First-principles data

compound  symmetry  case  theory  remark  result
amorphous InZnO_x (In/Zn = 2/1)  -  O atom (bonded to 2 In and 2 Zn; 3.26 Å from the defect) at an O vacancy (charge +2; the missing O was bonded to 1 In and 3 Zn; nearest metals Zn at 1.9 Å, Zn at 2.3 Å, Zn at 2.4 Å, In at 2.5 Å and In at 3.3 Å)  r2SCAN  not checked against measurements; a learned potential made the glass; without the cell's charged background, about 0.2 eV higher per unit of positive charge; with the core hole its sign may differ  initial-state O 1s binding-energy shift (relative to its element's mean in the defect-free film) 0.10 eV; initial-state O 1s binding-energy shift (relative to the same atom without the defect) -0.06 eV
rutile TiO$_{2}$  P4$_{2}$/mnm, No. 136  vanadium at the titanium position, net spin 1 μB at charge 0 and 2 μB at charge -1  r²SCAN + one-dimensional multiphonon theory with HSE06 coupling  depends on the cell's size; the host also self-traps holes; other routes probably dominate; depends on where the coupling is taken; such values missed their lab check badly, and real capture can be far faster  direct multiphonon capture cross-section at 300 K (hole capture at charge -1) 2.9e-19 cm²
1e⁻ reduction of aqueous [TiCl$_{3}$(H$_{2}$O)$_{3}$]⁺  -  -  PBE0-D3(BJ)/SMD//B3LYP-D4 with no outer waters and a literature proton hydration energy  the same calculation in ωB97M-V/SMD missed its lab check; the method's mean absolute error on like measurements is 0.38 V  standard reduction potential vs SHE 0.80 V
interstitial O near the interface of amorphous Al2O3 on bixbyite In2O3(001)  -  0.0 Å into the amorphous Al2O3 from interface 2, bonded to 1 Al + 1 In + 1 O at charge +2, bonded to 4 In at charge -2, Fermi level at the VBM of bixbyite In2O3, against O2 molecules  r2SCAN  one site in one model; not converged with the cell's size; not checked against measurements  formation energy (charge +2) 0.00 eV
B/Gd co-substituted wurtzite AlN with cation-site fractions of 4.17% B and 4.17% Gd  -  stress-free, one quasi-random Al44B2Gd2N48 cell, uniform polarization reversal through the layered hexagonal structure  HSE06 on r²SCAN+rVV10 geometries  4f levels left out  calculated band gap (at the transition state) 3.98 eV
diamond cubic Si  Fd-3m, No. 227  gold–sodium defect pair (Au$_{Si}$–Na$_{i}$), net spin 0 μB at charge 0 and 1 μB at charge -1, in a metastable form at charge 0  HSE06  the spin is unsure; a lower electronic state was found; such values missed their lab check  emission width at 0 K (electron capture at charge 0) 0.08 eV
4H-SiC  -  platinum at an interstitial site (Pt$_{i}$), 4H polytype, charge -1, spin 1/2, about C1 symmetry, nucleus: C with 4 Si at 1.81 to 1.89 Å, 1.81 Å from the atom with the most spin  HSE06  -  principal ¹³C hyperfine value (smallest in size) 26.7 MHz; principal ¹³C hyperfine value (middle in size) 27.1 MHz; principal ¹³C hyperfine value (largest in size) 39.6 MHz; core-polarization part of the isotropic ¹³C hyperfine coupling -3.23 MHz
fluorinated (-111) facet of m-HfO$_{2}$ carrying 18.3 F per nm²  -  one impact of a neutral 5 eV F atom, incident along the normal, aimed at a point 0.1 Å from the highest Hf atom, on a line that passes 0.54 Å from F 1.8 Å above the top and 0.10 Å from Hf at the top, slab at 0 K, at the moment of the greatest force on the projectile  r²SCAN+rVV10 on r²SCAN geometries  not checked against measurements; one trajectory, not a mean  potential energy (relative to the slab at rest and the projectile far away) 2.28 eV